{"compound": "RuAl", "space_group": "Pm-3m", "system": "Ni randomly substituted for Ru, concentration 24% on the ruthenium sublattice, 11.8 per 100 sites overall", "method": "PBEsol", "root-mean-square displacement of atoms from their ideal lattice positions [Å]": 0.04, "largest principal strain against the equal-volume perfect lattice in any cell, good to 2 points [%]": 0.3}